DFT results

α-cristobalite SiO2(101) surface with 4.9 single silanol groups per nm², band of the Si-O stretch of O bonded to In and Si (one mode per cell) at the reacting site after the step In-O-H* + HfCl4 → In-O-HfCl3* + HCl (earlier: InMe3 binds at O-H and loses Me as CH4, then H2O replaces the grafted group's Me with OH, releasing CH4 (twice)), lateral cell size 1.6 nm² | GGA-PBEsol (remark: such values missed their lab check in r2SCAN+rVV10; another conformer than in r2SCAN+rVV10; the product may have lower forms) | ω_harm 1039 cm-1
amorphous InGaZnO4 with 6.9 OH/nm², band of the bend of OH bonded to Ga and In (the 2nd highest in wavenumber of 4 such; one mode per cell) at the reacting site before the step O-H* + O-WF5* → (O)2WF4* + HF (earlier: WF6 binds at O-H and loses F as HF), lateral cell size 1.2 nm² | r2SCAN+rVV10 (remark: such values missed their lab check in r2SCAN+rVV10; one small patch, and a learned potential made the glass) | ω_harm 1026 cm-1 | harmonic freq. (deuterated, H → D) 768 cm-1
bare monoclinic HfO2 (-111) slab, band of the skeletal bend at N bonded to two C, Hf and Si (mixed with the skeletal bend at Si bonded to two C, N and O; one mode per cell) at the reacting site after the step SiMe2(NMe2)2 → SiMe2(NMe2)* + NMe2*, lateral cell size 1.3 nm² | GGA-PBEsol (remark: such values missed their lab check in r2SCAN+rVV10; the product may have lower forms) | ω_harm 396 cm-1
uncovered GaN(10-10), gain peak (mostly the symmetric C-H stretch of CH3 bonded to N; the lower in wavenumber of 2 such) in the infrared difference spectrum (after less before, reacting groups only, field normal to the surface, 20 cm-1 line width) of the step Hf(NMe2)4 → Hf(NMe2)3* + NMe2*, lateral cell size 1.0 nm² | r2SCAN+rVV10 (remark: the product may have lower forms) | ω_harm 2920 cm-1
alpha-Al2O3 [R-3c], C on Al's site next to C on O's site, charge 0, C1 symmetry, local vibrational mode: the highest of 3, shared by the defect's C and C | r²SCAN (remark: its lab check passed, but had no case like this) | harmonic vibrational wavenumber 1526 cm-1 | harmonic LVM frequency ω of the doubly ¹³C-labeled defect (both ¹²C replaced) 1468 cm-1
bare Au(111), band of the rock of CH3 bonded to N (the highest in wavenumber of 4 such; one mode per cell) at the reacting site after the step SiMe3(NMe2) → SiMe3* + NMe2*, 1.2 nm² cell | rev-vdW-DF2 (remark: such values missed their lab check in r2SCAN+rVV10; the real surface's full reconstruction is left out; the product may have lower forms) | ω_harm 1164 cm-1
silicon (111) surface terminated with one OH group per outermost atom, band of the O-H stretch of weakly hydrogen-bonded OH bonded to Si (one mode per cell) at the reacting site after the step O-H* + MoO2Cl2 → O-MoO2Cl* + HCl, lateral cell size 1.2 nm² | GGA-PBEsol (remark: an idealized termination; the product may have lower forms) | ω_harm 3499 cm-1
β-phase Si3N4 (0001) surface with areal densities of 6.0 NH2/nm² and 6.0 NH/nm², band of the skeletal bend at CH bonded to two C and Ru (mixed with the skeletal bend at Ru bonded to six C and N; skeletal bend at C bonded to O and Ru; the lower in wavenumber of 2 such; 2 modes per cell) at the reacting site after the step Ru(chd)(CO)3 → Ru(chd)(CO)2* + CO (chd = 1,3-cyclohexadiene), lateral cell size 1.5 nm² | r2SCAN+rVV10 (remark: such values missed their lab check in r2SCAN+rVV10; the product may have lower forms) | ω_harm (intensity-weighted mean) 546 cm-1 | harmonic freq. (deuterated, H → D) 513 cm-1
4H-SiC [P6_3mc], Sc–C complex (Sc_Si–C_Si), 4H polytype, charge -1, C1 symmetry, local vibrational mode: the 4th highest of 5, mostly of atoms other than the defect's C, in a phonon gap | r²SCAN (remark: its lab check passed, but had no case like this) | harmonic vibrational wavenumber 666 cm-1 | harmonic LVM frequency ω with ¹³C instead of ¹²C at one neighbour 1.60 Å from the defect C atom 654 cm-1
Mo(110) (clean), band of the antisymmetric C-H stretch of CH3 bonded to C (mixed with the C-H stretch of CH bonded to two C and two Mo; one mode per cell) at the reacting site after the step Pt(MeCp)Me3 → Pt(MeCp)Me2* + Me*, lateral cell size 1.1 nm² | r2SCAN+rVV10 (remark: such values missed their lab check in r2SCAN+rVV10; other bonds also changed, which the equation doesn't show; the product may have lower forms) | ω_harm 3083 cm-1 | anharmonic frequency (Morse estimate) 2949 cm-1 | harmonic freq. (deuterated, H → D) 2283 cm-1
Ir(111) (clean), loss peak (mostly the antisymmetric deformation of CH3 bonded to N) in the infrared difference spectrum (after less before, reacting groups only, field normal to the surface, 20 cm-1 line width) of the step NMe2* + H* → HNMe2 (earlier: HNMe2 dissociates at a bond to H), lateral cell size 1.0 nm² | r2SCAN+rVV10 (remark: such values missed their lab check in r2SCAN+rVV10; the product may have lower forms) | ω_harm 1463 cm-1
CuAu-I ordered InGaAs2 [P-4m2], vacancy–Si complex (V_In–Si_In), In and Ga in alternate (001) planes (the real alloy is mostly random), charge -1, Cs symmetry, local vibrational mode: the 3rd highest of 3 | PBEsol at r2SCAN's lattice | harmonic wavenumber for a supercell of 64 lattice sites with single-k-point sampling 339 cm-1
cubic InP [F-43m], Si–Be complex (Si_In–Be_In), charge 0, Cs symmetry, local vibrational mode: the 9th highest of 12 found about its light atoms, in a phonon gap | r²SCAN (remark: its lab check passed, but had no case like this; further local modes may be missing; the cell may be too small) | harmonic vibrational wavenumber 242 cm-1
H–Ge(111) (one Ge–H bond per surface Ge), band of the Ge-Si stretch of Si bonded to three C and Ge (mixed with the skeletal bend at Si bonded to three C and Ge; one mode per cell) at the reacting site after the step Ge-H* + SiMe3(NMe2) → Ge-SiMe3* + HNMe2, lateral cell size 1.2 nm² | r2SCAN+rVV10 (remark: the product may have lower forms) | ω_harm 335 cm-1 | harmonic freq. (deuterated, H → D) 312 cm-1
(OH + H)/AlN(10-10) at full coverage (one OH atop each surface Al, one H atop each surface N), band of the rock of CH3 bonded to N (the highest in wavenumber of 3 such; 3 modes per cell) at the reacting site after the step O-H* + Hf(NMe2)4 → O-Hf(NMe2)3* + HNMe2, lateral cell size 0.9 nm² | rev-vdW-DF2 (remark: the product may have lower forms) | ω_harm (intensity-weighted mean) 1230 cm-1
2H-MoS2 [P63/mmc], N on S's site next to P on S's site, 2H polytype, at the measured lattice, charge 0, C3v symmetry, local vibrational mode: the 2nd highest of 2 | GGA-PBEsol (remark: the structure may be metastable in r2SCAN) | harmonic vibrational wavenumber 523 cm-1